{"compound": "shorted Hf0.5Zr0.5O2-based FeCAP (Pca21 phase, (111) orientation) with Pt(111) electrodes", "system": "6 cation planes thick, ordered alloy, fcc Pt strained to fit the film, abrupt single-domain model, polarization counted from cubic fluorite, polarized from bottom to top, with one O vacancy just above cation plane 4 from the bottom (by its place in the cubic fluorite), on a site that is fourfold in the bulk, one per 45 Å², neutral cell", "method": "r²SCAN+rVV10", "remark": "not checked against measurements; an electrode reconstructed", "number of electrons that the defect gives the bottom electrode's own atoms (Bader)": 0.30, "number of electrons that the defect gives the top electrode's own atoms (Bader)": 0.53}
{"compound": "orthorhombic (Pca2_1) HfO2(001) ferroelectric capacitor with Pt(110) electrodes at zero bias", "system": "8 cation planes thick, fcc Pt strained to fit the film, abrupt single-domain model, polarization counted from cubic fluorite, polarized from bottom to top, with one O moved from the film's outermost layer into the electrode at the top interface, one per 79 Å², neutral cell", "method": "r²SCAN+rVV10", "remark": "not checked against measurements; the electrode is strained by up to 6.2%; an electrode reconstructed; the defect may be spread over several sites", "number of electrons that the defect gives the bottom electrode's own atoms (Bader)": 0.07, "number of electrons that the defect gives the top electrode's own atoms (Bader)": 0.10, "Bader charge of the moved O [e]": -0.77, "depth of the moved O past the electrode's first metal plane [Å]": 1.59}